When PbNbNO$_2$ (P4/mmm) (under an applied pressure of 12 GPa) is calculated with LDA, the mean atomic volume is 12 Å^3/atom.
We ran PET-OMAD-S (machine-learned potential) on WAs$_2$ (tungsten diarsenide) (C2/m) (under biaxial strain of +2.4% in the (001) plane) and found that its mean atomic volume is 17 Å^3/atom.
When YPd$_2$Sb (yttrium palladium antimonide) (P6$_3$/mmc) is calculated with r2SCAN, the E$_f$ is -1.0 eV/atom.
When C6H28N6S6Ge2 (P-1) is calculated with r2SCAN, the minimum optical phonon frequency ω$_{min}$ at the Γ point (imaginary modes negative) is 45.45 cm^-1, the one-third of the trace of the high-frequency dielectric tensor is 3.187 and the polarization-averaged long-wavelength refractive index is 1.785.
When intermetallic Pd$_9$Ni$_2$Au (P4/mmm) is calculated with PET-OMat-S (machine-learned potential), the E$_f$ is 0.0 eV/atom.
When HfZrCu2Ga2 (P-6m2) (+0.5% uniaxial strain along [0001]) is calculated with HSE06, the mean atomic volume is 17 Å^3/atom.
When BaSrAgSb (barium strontium silver antimonide) (F$\bar{4}$3m) (at the lattice parameters of BaSrAgBi) is calculated with HLE17, the E$_{onset}$ (α = 10 μm⁻¹) is 0.892 eV, the reflectance at 589 nm is 29.91 %, the refractive index n (λ = 589 nm) is 2.969, the extinction coefficient at 589 nm is 1.091, the refractive index n (λ = 193 nm) is 1.019 and the extinction coefficient at 193 nm is 1.340.
We ran GAM on Ti$_3$VS$_3$Se$_5$ (P3m1) (remark: doubtful: it includes the strain energy of another functional's geometry) and found that its E$_f$ is -0.5 eV/atom.